r2SCAN run on Zr3Co2Ga4 (space group C2/m), (110) face, 14.9 Å thick layer finished: surface formation energy = 1.9 J m-2